Calculated properties

1. Ge3Si in P-6m2, uniaxial strain ∥ [0001]: -3%: r2SCAN meta-GGA unit cell dimension a 3.974 Å, unit-cell parameter c 12.59 Å, D_calc 4.744 g cm⁻³, ⟨d_NN⟩ 2.382 Å, minimum first-shell distance around Si 2.350 Å, longest Si–neighbour distance in the first coordination sphere 2.407 Å
2. NbSeTe in P-6m2, ordering with P-6m2 symmetry, 30% of pairs unlike: PBE+D3(BJ) unit cell dimension a 3.492 Å, unit-cell parameter c 13.14 Å, D_calc 7.165 g cm⁻³, ⟨d_NN⟩ 2.694 Å
3. Mn2GeMoO7 in Cm: GGA-PBEsol unit cell dimension a 6.526 Å, lattice parameter b 8.727 Å, unit-cell parameter c 5.077 Å, D_calc 4.593 g cm⁻³, ⟨d_NN⟩ 1.824 Å, interaxial angle β in the conventional cell 102.5 degrees
4. Al4Cu in C2/m, under 10 GPa: DFT-LDA unit cell dimension a 8.896 Å, lattice parameter b 2.693 Å, unit-cell parameter c 6.607 Å, D_calc 4.204 g cm⁻³, ⟨d_NN⟩ 2.574 Å, mean distance d_avg of the 12 nearest atoms from the Cu site 2.636 Å
5. FeCo in Cmmm, uniaxial strain ∥ [001]: -0.5%: GGA-PBEsol unit cell dimension a 2.790 Å, lattice parameter b 3.973 Å, unit-cell parameter c 3.919 Å, D_calc 8.776 g cm⁻³, ⟨d_NN⟩ 2.405 Å, minimum first-shell distance around Fe 2.405 Å [lab value: unstrained FeCo (wairauite, Pm-3m): density = 8.2 g/cm³]
6. gamma-CuTi: GGA-PBEsol unit cell dimension a 3.077 Å, unit-cell parameter c 5.843 Å, D_calc 6.690 g cm⁻³, ⟨d_NN⟩ 2.566 Å, minimum first-shell distance around Cu 2.525 Å, longest Cu–neighbour distance in the first coordination sphere 2.716 Å [lab value: a = 3.118, c = 5.921 Å (θ-CuTi); CuTi (amorphous): density = 6.25 g/cm³]
7. InAgSTe in I212121: GGA-PBEsol unit cell dimension a 6.015 Å, lattice parameter b 6.192 Å, unit-cell parameter c 12.04 Å, D_calc 5.663 g cm⁻³, ⟨d_NN⟩ 2.580 Å
8. SnZrBa2O6 in P4/mmm, (001) biaxial strain, ε = -0.5%: GGA-PBEsol unit cell dimension a 4.154 Å, unit-cell parameter c 8.302 Å, D_calc 6.731 g cm⁻³, ⟨d_NN⟩ 2.239 Å, minimum first-shell distance around Sn 2.057 Å, longest Sn–neighbour distance in the first coordination sphere 2.077 Å